Calculated properties

Task: estimate the r2SCAN+SOC result for a neutral Se interstitial in In3SbSe2 (space group I4/mmm) (30-atom cell, from the pure elements) (remark: doubtful: it includes the strain energy of another functional's geometry).
Answer: defect formation energy 1.5 eV

Task: estimate the LDA result for Ta_Sr in NaCl-type strontium oxide (1 in 16) (remark: doubtful: it includes the strain energy of another functional's geometry).
Answer: substitutional energy 3.8 eV

Task: estimate the PBEsol result for the (001) surface plane of V₄AgTe₈ (space group F4̄3m) (16.3 Å film).
Answer: net magnetic moment μ 0.5 μB/atom

Task: estimate the HSE06 result for the (001) surface of B19 VPt (space group Pmma) (9.5 Å film).
Answer: D(E) averaged from about 0.2 eV below to about 0.2 eV above E_F 0.795 states/eV per atom

Q: What does MS0 give for Se substituting for Zn in chalcopyrite ZnGeAs2 (space group I-42d) (1 in 16) (remark: doubtful: it includes the strain energy of another functional's geometry)?
A: The substitutional energy is 2.5 eV.

Q: What does PBEsol give for Zr substituting for V in Rb2VMnF6 (space group Fm-3m) (1 in 4) (remark: doubtful: two programs disagree under PBEsol)?
A: The substitutional energy is 0.1 eV.

Q: What does rev-vdW-DF2 give for Br substituting for Se in NbW3S7Se (space group P3m1) (1 in 4)?
A: The D(E) averaged from about 0.4 eV below to about 0.4 eV above E_F is 0.170 states/eV per atom.

Q: What does r2SCAN give for Hᵢ⁰ in Fe₄Co₂PtNi (space group P4/mmm) (32-atom cell)?
A: The D(E) averaged from about 0.4 eV below to about 0.4 eV above E_F is 0.761 states/eV per atom, the electron spin polarization in an energy window around E_F is -65.95 %, the M_tot per cell is 62.67 Bohr magnetons and the highest spin magnetic moment among all atomic sites is 2.924 Bohr magnetons.

Task: estimate the r2SCAN result for a (010)-oriented film of W₂Ga₂Al₇ (about 12 Å thick (on the ordered crystal's own axes), with Pb for the outermost Ga).
Answer: work function φ 3.9 eV

Q: What does rev-vdW-DF2 give for the (112̄0) surface plane of CaYPt₄Sn₂ (space group P6̄m2) (11.3 Å film) (remark: doubtful: it includes the strain energy of another functional's geometry)?
A: The E_surf is 1.2 J/m².

Task: estimate the HSE03 result for a (110)-oriented film of lanthanum antimonide (about 15 Å thick, with Lu for the outermost La).
Answer: D(E) averaged from about 0.2 eV below to about 0.2 eV above E_F 0.472 states/eV per atom

Q: What does HSE06 give for Y₄SnC₂Bi (space group P6̄m2)?
A: The D(E) averaged from about 0.2 eV below to about 0.2 eV above E_F is 0.295 states/eV per atom.

Q: What does PET-OMAD-S (machine-learned potential) give for V_In⁰ (next to 2 As and 2 Sb) in In₃Al₃As₄Sb₂ (space group C222) (24-atom cell, from the pure elements)?
A: The defect formation energy is 2.6 eV.

Q: What does PBEsol give for Ru_Si in hafnium silicate (space group I4₁/amd) (1 in 8) (remark: doubtful: two programs disagree under PBEsol)?
A: The M_tot per cell is 2 Bohr magnetons and the highest spin magnetic moment among all atomic sites is 0.986 Bohr magnetons.

Task: estimate the optPBE-vdW result for Cd_Au in CaAuGa₆ (space group P4/mmm) (1 in 4).
Answer: D(E) averaged from about 0.4 eV below to about 0.4 eV above E_F 0.295 states/eV per atom

Task: estimate the BEEF-vdW result for BiSb2GaSe6 (space group Cm).
Answer: reciprocal of the direction-averaged inverse hole effective mass 0.439 m₀